Relaxed structures from a DFT study of these cases:
- an O vacancy with added F near the interface of orthorhombic Hf0.5Zr0.5O2(100) on amorphous SiO2
- an O vacancy near the interface of orthorhombic Hf0.5Zr0.5O2(100) on amorphous SiO2

They can include metastable forms and reference structures, such as a clean host or a free molecule. Learned potentials proposed many of the starting structures, and made any amorphous part.

A periodic cell (FHf25O173Si37Zr25, charge -1), relaxed in HSE06:
261
Lattice="11.3069 0 0 0.0483 11.343 0 0 0 25.8547" pbc="T T T"
O 9.699 7.965 0.015
O 6.76 1.053 0.145
O 2.888 5.997 0.138
O 11.22 10.238 0.054
O 9.324 1.863 0.26
O 0.368 6.778 0.305
O 4.956 7.653 0.262
O 7.274 8.848 0.282
O 4.923 4.146 0.397
O 2.463 10.928 0.389
Zr 2.411 1.827 0.975
Zr 9.121 4.111 0.959
Hf 1.109 4.978 0.984
Hf 3.563 9.306 1.104
Zr 11.297 8.579 1.214
Zr 4.643 5.837 1.311
Zr 6.838 10.701 1.297
Hf 10.462 0.592 1.447
Hf 5.919 2.779 1.351
Hf 8.23 7.385 1.415
O 4.246 1.618 1.788
O 8.792 10.74 1.753
O 10.912 3.706 1.851
O 6.587 6.203 1.876
O 1.859 8.454 1.898
O 7.679 3.324 2.422
O 5.325 10.083 2.422
O 0.926 1.082 2.466
O 2.008 3.394 2.454
O 3.17 5.577 2.639
O 8.881 5.605 2.6
O 9.904 7.923 2.57
O 6.474 1.024 2.733
O 4.146 7.912 2.69
O 11.023 10.223 2.701
O 0.689 6.153 2.937
O 5.28 4.057 2.989
O 7.49 8.674 2.979
O 3.015 10.739 3.029
O 9.783 1.631 3.097
Zr 4.596 0.511 3.634
Zr 0.246 2.842 3.634
Zr 2.413 7.323 3.644
Zr 7.049 5.117 3.666
Zr 9.262 9.684 3.747
Hf 7.944 1.81 4.03
Hf 3.421 4.077 4.026
Hf 10.295 6.296 4.041
Hf 5.653 8.587 3.99
Hf 1.254 10.872 3.999
O 3.503 1.992 4.461
O 10.344 4.242 4.532
O 5.832 6.53 4.484
O 1.258 8.793 4.518
O 8.097 11.102 4.524
O 0.503 1.277 5.031
O 5.059 10.342 5.035
O 7.292 3.558 5.056
O 2.75 5.812 5.118
O 9.568 8.089 5.07
O 1.675 3.549 5.242
O 8.473 5.819 5.244
O 6.183 1.293 5.323
O 3.953 8.072 5.292
O 10.723 10.368 5.288
O 9.17 2.026 5.748
O 4.682 4.268 5.708
O 0.19 6.537 5.721
O 6.968 8.821 5.68
O 2.477 11.094 5.715
Zr 2.291 1.798 6.301
Zr 9.095 4.078 6.324
Zr 4.564 6.339 6.312
Zr 0.06 8.63 6.309
Zr 6.839 10.89 6.304
Hf 10.351 0.628 6.632
Hf 8.113 7.427 6.629
Hf 3.629 9.676 6.64
Hf 5.842 2.878 6.672
Hf 1.347 5.136 6.68
O 6.414 6.247 7.131
O 4.112 1.76 7.182
O 10.924 4 7.189
O 1.902 8.568 7.152
O 8.669 10.828 7.161
O 0.814 1.143 7.604
O 7.61 3.437 7.723
O 3.123 5.673 7.693
O 9.886 7.956 7.662
O 5.387 10.234 7.652
O 6.483 1.172 7.948
O 8.759 5.692 7.881
O 4.241 7.984 7.898
O 11.017 10.235 7.867
O 1.963 3.408 7.952
O 7.506 8.568 8.338
O 9.758 1.759 8.397
O 5.232 3.978 8.416
O 0.738 6.28 8.357
O 3.039 10.836 8.377
Zr 6.923 5.219 8.95
Zr 2.473 7.436 8.925
Zr 9.2 9.762 8.925
Zr 4.72 0.651 8.973
Zr 0.168 2.878 8.976
Hf 10.203 6.418 9.234
Hf 1.204 10.85 9.207
Hf 7.913 1.906 9.344
Hf 5.688 8.699 9.307
Hf 3.408 4.051 9.372
O 5.687 6.611 9.705
O 1.18 8.788 9.685
O 10.334 4.355 9.885
O 8.129 11.234 9.861
O 3.538 1.994 9.976
O 0.657 1.257 10.128
O 5.143 10.47 10.237
O 2.723 5.837 10.262
O 9.59 8.168 10.255
O 7.301 3.701 10.434
O 8.417 5.956 10.442
O 10.663 10.451 10.434
O 6.159 1.471 10.618
O 3.868 8.212 10.579
O 1.617 3.555 10.654
O 9.172 2.173 11.039
O 6.976 8.927 10.962
O 4.654 4.325 11.05
O 11.308 6.541 11.067
O 2.275 10.876 11.139
Zr 9.045 4.236 11.535
Zr 4.405 6.415 11.478
Zr 0.096 8.688 11.476
Zr 2.189 1.623 11.577
Zr 6.715 10.963 11.647
Hf 10.02 0.483 11.849
Hf 8.208 7.554 11.862
Hf 1.144 5.183 11.973
Hf 5.884 3.061 12.121
O 6.349 6.378 12.174
O 1.782 8.296 12.327
Hf 3.311 9.546 12.354
O 8.442 11.002 12.51
O 10.832 3.901 12.641
O 0.451 1.387 12.652
O 2.927 5.841 12.854
O 9.872 8.177 12.911
O 3.498 0.994 12.986
O 8.764 5.799 13.009
O 10.975 10.311 13.006
O 6.106 1.271 13.125
O 5.167 10.392 13.099
O 4.585 7.733 13.223
O 1.819 3.275 13.326
O 7.417 3.827 13.253
F 9.711 1.932 13.591
Si 0.048 2.653 13.62
O 4.492 3.44 13.552
Si 6.078 7.232 13.59
O 7.272 8.265 13.559
Si 4.823 0.513 13.79
O 0.748 5.874 13.86
Si 10.31 9.266 14.05
Si 7.794 5.167 14.166
O 2.675 9.876 14.23
Si 3.11 3.525 14.363
Si 2.236 6.148 14.372
O 6.463 6.02 14.638
O 0.258 8.721 14.891
O 9.156 9.64 15.116
O 2.893 4.907 15.185
Si 1.828 8.96 15.238
O 2.485 7.468 15.257
O 4.815 0.683 15.418
O 2.932 2.376 15.495
O 8.682 5.04 15.516
Si 11.232 1.962 15.89
O 0.371 0.396 15.951
O 9.653 1.926 16.339
Si 4.173 1.858 16.367
O 9.459 7.433 16.489
O 5.175 3.135 16.566
Si 9.168 9.026 16.622
Si 9.408 5.844 16.735
O 1.713 9.635 16.736
O 0.692 2.856 17.023
O 10.852 5.169 17.01
Si 0.486 10.623 17.134
O 7.596 3.059 17.427
O 7.736 9.226 17.403
O 10.386 9.805 17.373
Si 8.922 2.229 17.741
Si 6.127 3.557 17.801
O 3.72 1.433 17.878
Si 11.237 3.916 17.976
O 8.683 5.591 18.146
O 6.156 5.138 18.193
O 0.67 0.133 18.505
O 8.508 0.886 18.536
O 9.952 3.136 18.607
Si 7.079 8.971 18.884
Si 7.38 5.847 19.026
O 5.622 2.721 19.09
O 0.822 4.388 19.219
O 5.474 9.078 19.213
O 7.347 7.432 19.262
Si 4.284 1.856 19.351
O 1.376 6.922 19.673
Si 8.56 0.1 19.942
O 0.702 9.413 19.94
O 7.789 10.055 19.853
Si 0.351 10.97 19.996
O 4.679 0.517 20.136
Si 1.242 5.451 20.332
O 3.348 2.68 20.405
O 10.113 11.123 20.351
O 7.502 5.149 20.471
O 3.14 8.721 20.515
Si 1.593 8.256 20.56
Si 4.743 8.81 20.655
O 2.685 5.106 20.937
O 1.095 0.422 21.14
O 7.986 1.042 21.107
O 5.126 4.372 21.259
O 5.275 7.466 21.385
Si 3.612 3.914 21.456
O 0.233 5.536 21.607
Si 4.726 0.181 21.722
Si 6.627 4.661 21.733
O 5.135 9.962 21.726
O 0.981 7.989 22.042
O 7.289 3.31 22.289
O 3.324 0.427 22.43
Si 7.294 1.709 22.377
O 5.804 1.101 22.491
Si 1.745 0.642 22.588
Si 0.454 6.637 22.792
O 6.536 5.792 22.889
Si 5.505 7.042 22.933
O 3.38 3.669 23.046
O 1.422 2.117 23.17
O 8.115 1.394 23.745
O 4.12 6.705 23.668
O 10.415 6.727 23.677
O 1.263 10.912 23.69
O 1.646 6.281 23.804
O 6.198 8.239 23.791
Si 2.52 2.849 24.158
Si 2.845 6.965 24.669
O 3.322 1.743 24.996
O 2.691 8.484 25.184
Si 7.95 1.889 25.26
Si 10.212 6.428 25.28
Si 5.89 8.683 25.295
Si 1.157 11.084 25.28
O 1.872 3.576 25.511
O 7.466 3.388 25.631
O 10.7 4.792 25.551
O 5.221 10.107 25.672
O 0.598 1.204 25.795
O 8.661 5.883 25.837
